Calculated properties

LuTeH (P-6m2, no. 187) by TM (remark: doubtful) -> conduction-band effective mass 0.30 m_e